amorphous SiO₂ surface carrying 4.1 × 10¹⁴ OH/cm², band of the antisymmetric deformation of SiH3 bonded to O (2 modes per cell) at the reacting site after the step O-H* + SiH3(NiPr2) → O-SiH3* + HNiPr2, 1.5 nm² cell by r2SCAN+rVV10 (remark: not checked against measurements; one small patch, and a learned potential made the glass; the product may have lower forms) → infrared band strength per cell for out-of-plane polarisation 48 km/mol
fully passivated Si(100)-2×1 with one NH₂ on each dimer atom along one side of the row and one H on each along the other, band of the antisymmetric deformation of CH3 bonded to Si (6 modes per cell) at the reacting site after the step N-H* + SiMe3(NMe2) → N-SiMe3* + HNMe2, 1.2 nm² cell by PBEsol (remark: not checked against measurements; the product may have lower forms; rough, from few k-points) → infrared intensity per cell, sum of the two in-plane polarizations 45 km/mol